Calculated properties

PBE+rVV10L run on InTiO3 (space group R3c) (remark: doubtful: it includes the strain energy of another functional's geometry) finished: energy of mixing from In2O3 and Ti2O3 in the R-3c structure = 81.99 meV/atom